Simulation summary

## In2Ga2AlP5 (space group I-4m2, No. 119)
r²SCAN results
remark: without LO-TO splitting
highest-frequency Γ mode without LO–TO splitting: 441 cm⁻¹

## NaTaAs2 (space group I-42d)
HSE06 results
formation energy per atom: -0.17 eV atom⁻¹

## MgGe2S2Se (space group I4/mmm, No. 139)
HSE06 results
absorption edge at α = 10 μm⁻¹: 1.542 eV
reflectance at 589 nm: 50.98 %
index of refraction n for 589 nm light: 4.816
extinction coefficient at 589 nm: 2.340
index of refraction n for 193 nm light: 1.582
extinction coefficient at 193 nm: 1.804

## CaCo2GeP (space group I4mm, No. 107)
MACE-MPA-0 (machine-learned potential) results
G_VRH: 62.64 GPa
E_Hill: 156.5 GPa
C11: 188.8 GPa
C12: 61.20 GPa
C13: 73.99 GPa
C33: 144.4 GPa

## LaPdSi (space group P-6m2, No. 187), -2.4% uniaxial deformation along [1-100]
LDA (VWN) results
DOS near EF (about ±0.2 eV): 0.742 states/eV per atom
average vF: 3.863 10⁵ m/s

## Ti3Ru (space group Cmcm)
SCAN results
formation energy per atom: -0.43 eV atom⁻¹

## NaLi3TiS4 (space group P-43m, No. 215)
PBEsol results
V/N: 22.4 Å^3/atom

## Sc3WRu4 (space group P4/mmm, No. 123)
HSE06 results
V/N: 15.8 Å^3/atom